Calculated properties

Compound	Symmetry	System	Functional	Lowest optical-branch frequency at the BZ center (negative for an imaginary mode) [cm⁻¹]
IMgO6Tl	#149	under 4 GPa	MACE-MPA-0 (machine-learned potential)	97.90